- the reaction SiHI2* → SiHI* + I* on Mo(111): RPBE//rev-vdW-DF2 (remark: the saddle is mainly another motion than the bond's breaking; a reactant or product has no intact minimum; further bonds break past the saddle) activation energy from the adsorbed reactant 0.08 eV
- reaction Cu(P(CH3)3)(acac)* → Cu(acac)* + P(CH3)3* on Al-terminated θ-CuAl2(001), acac: acetylacetonate: harmonic transition-state theory on r2SCAN+rVV10//rev-vdW-DF2 (remark: the same calculation in rev-vdW-DF2 missed its lab check on barriers; the surface itself rearranges; the barrier may be far too high, as the path may not begin at the reactant's lowest pose) log10 of the backward rate constant in site⁻¹ s⁻¹ at 300 °C and unit coverages 6.3
- hcp Ru(0001) with one adsorbed F atom per cell, 101 Å² surface cell: LAK + Boltzmann transport (remark: the same calculation in r2SCAN missed its lab check) degree of diffuse electron scattering, 1 - p (0 when purely specular) 0.154, slope of film resistivity versus inverse thickness per surface, thick-film limit 1.10 μΩ cm nm, diffuse surface scattering cross section per defect 12.0 Å², resistivity-thickness product increment from surface defects, per unit areal density (1 nm⁻²), referenced to the clean surface 0.86 μΩ cm nm
- [Ru(H₂O)₆]³⁺(aq) + CO₃²⁻(aq) ⇌ [Ru(HCO₃)(OH)(H₂O)₄]⁺(aq) + H₂O, ligand, in any protonation state: carbonate: ωB97M-V/SMD//B3LYP-D4 with no outer waters (remark: this method missed its lab check; the method's mean absolute error on like measurements is 8.1 log units) log10 of the association constant at 25 °C 34.6, ΔG°_rxn(25 °C) -197.4 kJ/mol
- β-Si3N4(0001) with 6.0 NH2 and 6.0 NH per nm², reaction N-Hf(NH2)2(NEtMe)* + NH3 → N-Hf(NH2)3* + HNEtMe (co-reactant's ligand exchange; following N-H* + Hf(NEtMe)4 → N-Hf(NEtMe)3* + HNEtMe and then N-Hf(NEtMe)3* + NH3 → N-Hf(NH2)(NEtMe)2* + HNEtMe and then N-Hf(NH2)(NEtMe)2* + NH3 → N-Hf(NH2)2(NEtMe)* + HNEtMe; the grafted Hf is bonded to one NH and one NH2 of the surface), 1.50 nm² cell: ωB97M-V//r2SCAN+rVV10 (remark: r2SCAN+rVV10 missed its lab check on barriers) barrier height referenced to the adsorbed state 0.94 eV, apparent barrier referenced to separated reactants 0.38 eV, activation energy of the reverse reaction starting from the adsorbed products 0.55 eV, overall reaction barrier, maximum energy rise from any state to a subsequent state, including product desorption 0.94 eV
- gaseous GeBrI2, name: bromodiiodogermyl radical: ωB97M-V//ωB97X-D3(BJ) I 5p contribution to the orbital occupied by the extra electron at the optimized anion geometry 46 %, Ge 4p contribution to the orbital occupied by the extra electron at the optimized anion geometry 20 %, Ge 4s contribution to the orbital occupied by the extra electron at the optimized anion geometry 19 %, Br 4p contribution to the orbital occupied by the extra electron at the optimized anion geometry 14 %, root-mean-square orbital radius r_rms of the excess electron (relaxed anion) 2.5 angstrom
- Pd2Al3 in P-3m1, Pd vacancy: PBEsol + transition-state theory with r2SCAN vibrations (remark: the same calculation in r2SCAN missed its lab check on diffusion in compounds) log₁₀(Dd / cm² s⁻¹) of the defect itself at 300 °C, perpendicular to the c axis -19.3
- lone tungsten atom on a free-standing one-layer 1T-PtSe₂ membrane with two Se vacancies, one in each face and as near each other as possible, relaxed adsorption geometry: r2SCAN+rVV10 (remark: this method missed its lab check) distance from the sheet's mid-plane 0.12 angstrom
- F-43m InP containing 3.1×10²⁰ cm⁻³ of S_P defects (1.56% of P sites), non-SOC calculation, ordered array of charge-neutral dopants, undoped r2SCAN+rVV10 cell parameters: LAK on r2SCAN geometries (remark: not checked against measurements; the Fermi level is uncertain; the sampled k-points may miss some valleys) height of the Fermi level above the conduction band bottom 0.764 eV
- amorphous InGaZnO₄ with a surface OH density of 6.9 nm⁻², Cl atom (in Cl4Si2; bonded to Si; one of 4 alike) of the adsorbed product of the step O-H* + O-Si(SiCl3)Cl2* → (O)2Si(SiCl3)Cl* + HCl (earlier: Si2Cl6 binds at O-H and loses Cl as HCl; SiCl3 = trichlorosilyl), adsorbate coverage of 0.86 per nm²: PBEsol ΔSCF on r2SCAN+rVV10 geometries (remark: not checked against measurements; one small patch, and a learned potential made the glass; the surface is metastable, as it has a lower form; the product may have lower forms) Cl 2p3/2 binding energy shift relative to Cl bonded to Si in gas-phase Si₂Cl₆ -1.31 eV
- non-crystalline In–Ga–Zn oxide with [In]:[Ga]:[Zn] = 2:1:2, O atom (bonded to 1 In, 1 Ga and 2 Zn; 3.99 Å from the defect) at interstitial H (charge -1; as H on metal; nearest metals Ga at 1.6 Å, Ga at 2.1 Å, Zn at 2.9 Å, Ga at 3.2 Å and Ga at 3.2 Å): LAK on r2SCAN geometries (remark: such values missed their lab check; a learned potential made the glass; usually not the lowest form at this charge) ¹⁷O QCC (C_Q) 2.94 MHz
- CH₄ on an a-SiO₂ surface with an OH density of 4.1 nm⁻², molecular adsorbate, areal density 0.69 nm⁻²: r2SCAN+rVV10 (remark: one small patch, and a learned potential made the glass; the surface is metastable, as it has a lower form) surface distortion energy 0.00 eV, adsorbate strain energy (distortion/interaction analysis) 0.00 eV, interaction energy (E_int) of the distorted fragments, adsorbate and surface -0.23 eV, adsorption energy contribution from nonlocal vdW correlation -0.11 eV, ΔZPE of adsorption 0.04 eV, highest harmonic ν̃ of the adsorbate 3141 1/cm
- α-Al₂O₃, N on the O site, defect charge +5, off-center N resembling an interstitial next to a vacancy, scattering by free carriers excluded, 1e20 defects per cm³, mean over crystal directions: PBEsol (partly with r2SCAN force constants) + T-matrix and Boltzmann transport (remark: the same calculation in r2SCAN missed its lab check on dopants that give free carriers; the defect's scattering is probably a little low) reduction in lattice thermal conductivity at 300 K 36 %, 1/κ_defective − 1/κ_pristine at 300 K 15 m K/kW
- bare monoclinic-phase HfO₂ (1̄11) substrate, Cl atom (in Cl3Hf; bonded to Hf) of the adsorbed product of the step HfCl4 → HfCl3* + Cl*, adsorbate coverage of 0.76 per nm²: HSE06 ΔSCF on r2SCAN+rVV10 geometries (remark: not checked against measurements; the product may have lower forms) Cl 2p3/2 binding energy shift relative to Cl bonded to Hf in gas-phase HfCl₄ -1.76 eV
- CH₃CHCH₂* → CH₂CHCH₂* + H* on the Si-terminated NiSi₂(111) surface: optB88-vdW//rev-vdW-DF2 (remark: the same calculation in rev-vdW-DF2 missed its lab check) activation energy from the adsorbed reactant 0.89 eV, TS energy vs. gas-phase reactant -0.21 eV
- amorphous SiN:H containing 20 at.% hydrogen (modeled as Si₄₄N₆₂H₂₆), one CO molecule, TS structure at one cell's bottleneck, ring: 9 Si and 9 N, center to nearest atom of undisturbed glass: 1.87 Å, shortest contact: C–H 1.84 Å: r2SCAN+rVV10 (remark: the glass is a bond-switching model; for the intact gas, which may also react with the glass) total Bader charge of the molecule -0.15 e, molecular bond distance d_mol 1.156 angstrom, maximum displacement magnitude among the glass matrix atoms 0.58 angstrom, glass deformation energy E_def 0.31 eV
- HfSiO4 in I41/amd, Al on Si's site: DD-RSH-CAM shortest Al–O separation, defect charge +1 1.66 angstrom, Al dopant offset from the lattice site at q = +1 0.41 angstrom, shortest Al–O separation, defect charge 0 1.69 angstrom, Al dopant offset from the lattice site at q = 0 0.19 angstrom, shortest Al–O separation, defect charge -1 1.72 angstrom, Al dopant offset from the lattice site at q = -1 0.00 angstrom
- CH₃OH* → CH₂OH* + H* on the Si-terminated tetragonal MoSi₂(112) surface: optB88-vdW//rev-vdW-DF2 (remark: not checked against measurements) ΔrE for separately adsorbed species -0.39 eV
- gas-phase ion-pair formation e⁻ + SMe → CH3⁺ + S⁻ + e⁻, parent molecule: methanethiyl radical: CCSD(T)//ωB97X-D3(BJ) (remark: not checked against measurements) reaction threshold energy from thermochemistry at 0 K 10.80 eV
- single F atom inserted into amorphous Ti₃₅Al₁₅N₅₀, averaged over cells, tunneling neglected: RPBE + harmonic transition-state theory on rescaled r2SCAN geometries and vibrations (remark: not checked against measurements; the glass itself settled at a saddle, which makes this unsure; a most stable site has a host atom moved to another place, and a lower one may have been missed; for H in metallic glasses such barriers are mostly above the measured ones; a learned potential made the glass; may be off by several orders of magnitude) diffusion coefficient at 25 °C as log₁₀(D/(m²/s)) -50.4, diffusion coefficient at 100 °C as log₁₀(D/(m²/s)) -41.6, diffusion coefficient at 400 °C as log₁₀(D/(m²/s)) -26.0
- a free-standing (11-20) film of 7 cation layers cut from wurtzite (P63mc) AlN, bare: r2SCAN+rVV10 (remark: not checked against measurements; the k-mesh can miss a band edge) ionization energy averaged over both surfaces 6.01 eV, average electron affinity (EA) of the top and bottom surfaces 2.47 eV, theoretical bandgap (counting any surface states) 3.5 eV
- Si(100)-(2×1), with one H on each dimer atom versus amorphous SiO2 with 4.1 OH per nm², initial uptake of HfCl4 after the inhibitor butylphosphonic acid (100 Pa; a layer with a one-molecule gap in each cell wherever it stays), precursor at 10 Pa: transition-state theory on ωB97M-V//r2SCAN+rVV10 (no better than guessing on published processes) (remark: r2SCAN+rVV10 missed its lab check on sticking probabilities; first steps on ideal surfaces, not a film's selectivity; one patch of a glass that a learned potential made; the limits are for a further step that takes 1 s or no time; the slab has a lower form; this approach missed its lab check on selectivity; uptake on SiO2 may be too high) lower bound on log10 of the ratio of the uptake rate on H-terminated Si to that on SiO₂ at 150 °C -20.3, lower bound on log10 of the ratio of the uptake rate on H-terminated Si to that on SiO₂ at 250 °C -17.3, lower bound on log10 of the ratio of the uptake rate on H-terminated Si to that on SiO₂ at 350 °C -15.2, upper bound of log₁₀ of the uptake rate on hydrogen-terminated silicon relative to SiO₂ at 150 °C -13.4, upper bound of log₁₀ of the uptake rate on hydrogen-terminated silicon relative to SiO₂ at 250 °C -11.7, upper bound of log₁₀ of the uptake rate on hydrogen-terminated silicon relative to SiO₂ at 350 °C -10.5
- gas-phase reaction Al(C2H5)2(CH3) → Al(C2H5)2 + CH3: rev-vdW-DF2//PBE0-D3(BJ) (remark: not checked against measurements) enthalpy change for the reaction at 298 K 326.5 kJ/mol
- I-terminated Si(100)-(2×1), one I per dimer atom, etch step (*Si)2(*SiI)SiI + I2(g) → (*Si)2SiI2 + *SiI2 (I2 breaking the Si-Si dimer bond), in-plane supercell area: 1.18 nm2: RPBE//r2SCAN+rVV10 (remark: not checked against measurements; includes the strain of a crowded layer) pre-reaction adsorption energy, negative for a bound state -0.02 eV